Simulation summary

LiHoS$_{2}$ in R-3m / DFT (r2SCAN) / rigidity modulus: 32 GPa / Young modulus: 81 GPa